amorphous gallium zinc oxide (1:2 Ga:Zn) with one O replaced by F, E_F at CBM, vs. ½F2 and ½O2, original O-site coordination: 1 Ga (1.77 Å) + 2 Zn (1.90, 1.96 Å) | DFT-HSE06 (remark: a learned potential made the glass; not checked against measurements; one site in one model) | defect formation energy E^f[X^q] for q = +1: -0.49 eV
H_i close to the Ge(001)–GeO2 boundary, E_F at the VBM of Ge, vs. H2 molecules, 7.7 Å into the Ge from interface 2, bonded to 2 Ge (charge +1) and 1 Ge (charge -1) | DFT-r2SCAN (remark: one site in one model; its depth differs with its charge; not checked against measurements) | E^f (q = -1): 1.70 eV
atomic nitrogen on the (111) surface of iridium precovered with 1.9 ethylcyclopentadienyl groups per square nanometer, 1.61 nm² surface supercell | r²SCAN+rVV10//rev-vdW-DF2 (remark: the same calculation in rev-vdW-DF2 missed its lab check on clean surfaces) | reaction energy of formation from gaseous NH3 and gaseous H2: 0.66 eV
O vacancy near the interfaces of Hf0.5Zr0.5O2 over SiO2 on Si(001), 2.1 Å into the amorphous SiO2 from interface 2, the first interface of SiO2 with Hf0.5Zr0.5O2, at a site bonded to 2 Si, Fermi level at the VBM of Si, against O2 molecules | HISS (remark: one site in one model; includes a wider rearrangement of the stack; not converged with the cell's size; not checked against measurements) | E^f (q = +1): 5.88 eV
CH2CCHC(CH2)O adsorbed on Al-terminated NiAl(100) | RPBE//rev-vdW-DF2 (remark: the same calculation in rev-vdW-DF2 missed its lab check) | E_form (ref. CH4(g), H2O(g), H2(g)): 4.94 eV
C2 adsorbed on the Rh (100) facet | rev-vdW-DF2 (remark: this method missed its lab check) | reaction energy of formation from gaseous CH4 and gaseous H2: 3.14 eV
adsorbed H atom on the Si-terminated NiSi2(111) surface precovered with 3.5 CH3/nm², 1.15 nm² surface supercell | rev-vdW-DF2 (remark: this method missed its lab check on clean surfaces) | formation energy relative to H2(g): -0.25 eV | adsorption energy difference from the bare surface (positive if weaker): 0.03 eV
CHCN on η2-CuAl(001), Al/Cu termination, axes chosen so that b < c < a | RPBE//rev-vdW-DF2 (remark: the same calculation in rev-vdW-DF2 missed its lab check) | E_form (ref. CH4(g), NH3(g), H2(g)): 3.36 eV
O interstitial near the amorphous Al2O3/amorphous InGaZnO4 interface, 2.3 Å into the amorphous Al2O3 from interface 1, bonded to 1 Al + 1 In + 1 O at charge +1, bonded to 2 Al + 1 In at charge -2, Fermi level at the VBM of amorphous InGaZnO4, against O2 molecules | DFT-r2SCAN (remark: one site in one model; includes a wider rearrangement of the stack; the defect moves or rebonds away from this site; not converged with the cell's size; its depth differs with its charge; not checked against measurements) | E^f (q = -2): 2.23 eV
a Si vacancy near the interface of SiO2 on 4H-SiC(11-20), 2.3 Å into the 4H-SiC from interface 1, at a site bonded to 4 C, Fermi level at the VBM of 4H-SiC, against Si | HISS (remark: one site in one model; the defect moves or rebonds away from this site; its rebonding leaves an atom further out short of a bond; not checked against measurements) | E^f (q = +2): 3.66 eV | E^f (q = +1): 4.92 eV
SiH3SiHSiH3* on CH3-precovered Si-terminated t-WSi2(112) (4.8 CH3 per nm²), 1.24 nm² surface supercell | optB88-vdW//rev-vdW-DF2 (remark: the same calculation in rev-vdW-DF2 missed its lab check on clean surfaces; the layer rearranges into a higher form than its reference, and a lower one may exist) | reaction energy of formation from gaseous SiH4 and gaseous H2: 0.09 eV | adsorption energy difference from the bare surface (positive if weaker): 1.25 eV
O vacancy in the vicinity of the a-SiO2/a-Y2O3 interface, interface 1, depth 1.3 Å into a-SiO2, CN(Si) = 2, CN(Y) = 1, Fermi energy at the a-Y2O3 VBM, molecular O2 as reference | HISS (remark: one site in one model; not checked against measurements) | E^f (q = 0): 6.06 eV
near-interfacial germanium vacancy in a SiO2/Si0.5Ge0.5 heterostructure ((001) orientation, Si0.5Ge0.5 strained to match Si), interface 2, 2.0 Å into the Si0.5Ge0.5, site coordinated by 1 Ge and 3 Si, Fermi level at the valence-band maximum of Si0.5Ge0.5, relative to Ge | HISS (remark: one site in one model; the defect moves or rebonds away from this site; includes a wider rearrangement of the stack; not converged with the cell's size; not checked against measurements) | E^f (q = 0): 2.48 eV | E^f (q = -1): 3.78 eV
OH(ads) on CO-precovered Mo(110) with a CO areal density of 12.5 × 10^14 cm⁻², 1.12 nm² surface supercell | r²SCAN+rVV10//rev-vdW-DF2 (remark: the same calculation in rev-vdW-DF2 missed its lab check on clean surfaces) | reaction energy of formation from gaseous H2O and gaseous H2: -1.42 eV | adsorption energy difference from the bare surface (positive if weaker): 0.14 eV
Ru(chd)(CO)2 adsorbed on Al/Ru-terminated RuAl(110), chd: 1,3-cyclohexadiene | optB88-vdW//rev-vdW-DF2 (remark: the same calculation in rev-vdW-DF2 missed its lab check) | formation energy w.r.t. Ru(s) + CH4(g) + H2O(g) + H2(g): 6.89 eV
near-interface Zn_Hf in an a-HfO2/a-InGaZnO4 stack, d = 0.5 Å from interface 2 (a-HfO2 side), 8-coordinated by O, E_F = E_V of a-InGaZnO4, reservoirs hcp Zn and hcp Hf | HISS (remark: one site in one model; not converged with the cell's size; a hybrid's energy for a metal is a doubtful reference; not checked against measurements) | E^f (q = 0): 9.89 eV
interstitial O in amorphous InGaZnO4 of low density (5.53 g/cm³), at a site where it rests at charge 0 as a peroxide ion, with O bonded to Ga at 1.87 Å, Zn at 1.95 Å, and O bonded to Zn at 1.96 Å, Zn at 2.19 Å, Fermi level at the conduction band minimum, against ½O2 | DFT-r2SCAN (remark: a learned potential made the glass; not checked against measurements, and a related check on crystals missed; one site in one model) | defect formation energy E^f[X^q] for q = -2: -1.84 eV
CHCHCHCHCO adsorbed on the Pt (111) facet | r²SCAN+rVV10//rev-vdW-DF2 (remark: the same calculation in rev-vdW-DF2 missed its lab check) | E_form (ref. CH4(g), H2O(g), H2(g)): 5.41 eV
CH2 on the Ru(0001) surface at a 2,3-dimethyl-1,3-butadiene precoverage of 1.3 molecules nm⁻², 1.59 nm² cell, dmbd: 2,3-dimethylbutadiene | optB88-vdW//rev-vdW-DF2 (remark: the same calculation in rev-vdW-DF2 missed its lab check on clean surfaces) | reaction energy of formation from gaseous CH4 and gaseous H2: 0.62 eV
Ni(CH2CHCH2)Cp adsorbed on Ni-terminated δ-Ni2Si(100) (axes b < a < c) precovered with 22.9 Ni per nm², 1.05 nm² surface supercell | optB88-vdW//rev-vdW-DF2 (remark: the same calculation in rev-vdW-DF2 missed its lab check on clean surfaces) | formation energy w.r.t. Ni(CH2CHCH2)(C5H5)(g): -3.84 eV | adsorption energy difference from the bare surface (positive if weaker): -0.73 eV
SiHCl2 adsorbed on the silicon-terminated (112) face of tetragonal MoSi2 already covered with 6.5 bromine atoms per square nanometer, 1.24 nm² surface supercell | r²SCAN+rVV10//rev-vdW-DF2 (remark: the same calculation in rev-vdW-DF2 missed its lab check on clean surfaces; the surface itself rearranges; the layer rearranges into a higher form than its reference, and a lower one may exist; the layer has a lower arrangement that the search missed) | E_form (ref. HCl(g), SiH4(g), H2(g)): -1.88 eV
SiH2I/NiSi(111) adsorption system (Ni/Si-terminated, 8.6 CO/nm² preadsorbed), 1.16 nm² surface supercell | RPBE//rev-vdW-DF2 (remark: the same calculation in rev-vdW-DF2 missed its lab check on clean surfaces; the surface itself rearranges; the layer rearranges into a higher form than its reference, and a lower one may exist) | E_form (ref. SiH4(g), HI(g), H2(g)): -0.11 eV | adsorption energy difference from the bare surface (positive if weaker): 1.05 eV
SiH3SiHSiH3 adsorbed on the Si-terminated NbSi2(10-12) surface pre-covered by 5.2 I nm⁻², 1.53 nm² surface supercell | r²SCAN+rVV10//rev-vdW-DF2 (remark: the same calculation in rev-vdW-DF2 missed its lab check on clean surfaces; the surface itself rearranges; the layer rearranges into a higher form than its reference, and a lower one may exist) | reaction energy of formation from gaseous SiH4 and gaseous H2: -0.57 eV
amorphous indium zinc oxide (1:3 In:Zn) with one O replaced by Cl, O site whose first shell was Zn (1.97, 1.99, 2.06 Å) and In (2.22 Å), electron chemical potential at the CBM, atomic chemical potentials set by ½Cl2 and ½O2 | DFT-HSE06 (remark: a learned potential made the glass; not checked against measurements; one site in one model) | defect formation energy E^f[X^q] for q = +1: 1.11 eV